Computed values

r²SCAN+rVV10 gives a surface Si atom (bonded to Si and Ge, and to O of the adsorbate; 0.7 Å below the adsorbate-free surface's top heavy atom) beside adsorbed atomic O on p(2×2) asymmetric-dimer phase of clean Si$_{0.5}$Ge$_{0.5}$(100) (coverage 0.82 per nm²) (remark: one random arrangement of the alloy; a bond of the surface opens) a bonded Si–Si distance of 2.31 Å, a r(Si-Ge) of 2.40 Å and a bond length between surface Si and adsorbate O of 1.62 Å.